DFT results

formula; symmetry; case; method; remark; result
tetragonal Sr2Cd2SiGe; No. 99; -; hybrid DFT (HSE06); -; ΔHf -0.4 eV per atom
tetragonal PoGa2S4; No. 87; -; DFT-PBEsol; -; "elastic stiffness c13 8.90 GPa; elastic stiffness c33 93.85 GPa; elastic stiffness c44 15.71 GPa; νH 0.132; longitudinal wave speed cL in a polycrystal 3.152 km/s; transverse wave speed cT in a polycrystalline solid 2.052 km/s"
cubic copper(I) tetrathiophosphate; No. 215; -; DFT (LDA); -; D(E) averaged from about 0.2 eV below to about 0.2 eV above EF 0.134 states/eV per atom
tetragonal Ga5P3Sb2; No. 119; with the lattice vectors of In5P3Sb2; r2SCAN+D4; -; calculated band gap Eg 0.0 eV
rhombohedral Hf2InS; No. 160; -; BLYP; -; average volume per atom 21 Å^3/atom
monoclinic MgCdZn2S4; No. 8; (001) plane strained biaxially by +2.4%; DFT-PBEsol; -; average volume per atom 22 Å^3/atom
trigonal CaV2PdO8; No. 147; -; DFT-PBEsol; -; "elastic stiffness c33 112.2 GPa; elastic stiffness c44 23.36 GPa; νH 0.268; longitudinal wave speed cL in a polycrystal 4.165 km/s; transverse wave speed cT in a polycrystalline solid 2.344 km/s; elastic-constant Debye temperature TD 326.4 K"
tetragonal MgLaAl2; No. 123; -; hybrid DFT (HSE06); without LO-TO splitting; highest phonon wavenumber at q = 0 (without LO–TO splitting) 233 cm^-1
orthorhombic CaPtPb2O6; No. 65; under an applied pressure of 7.5 GPa; DFT (r2SCAN); -; "lattice parameter a 7.466 Å; unit cell dimension b 10.54 Å; length of lattice vector c 3.408 Å; density ρ 9.234 g/cc; ⟨dNN⟩ 2.076 Å; shortest bond length from Pb to its first coordination sphere 2.136 Å"
rhombohedral ZnCd4S2Se3; No. 160; -; DFT (r2SCAN); -; lowest zone-centre optic mode frequency (negative when imaginary) 25.19 cm^-1
tetragonal YAg2Zn2; No. 139; (110) plane strained biaxially by +1.2%; DFT (r2SCAN); -; "D(E) averaged from about 0.2 eV below to about 0.2 eV above EF 0.498 states/eV per atom; strain energy Es 2.670 meV per atom; average of the two in-plane principal stresses (tension taken as positive) 1.836 GPa"
tetragonal W2GeSi3; No. 129; -; DFT-PBEsol; -; "D(E) averaged from about 0.4 eV below to about 0.4 eV above EF 0.163 states/eV per atom; polycrystalline shear modulus in the Voigt-Reuss-Hill approximation 185.5 GPa; Young's modulus (Voigt–Reuss–Hill average) 435.1 GPa; elastic stiffness c11 476.9 GPa; elastic stiffness c12 66.82 GPa; elastic stiffness c13 102.0 GPa"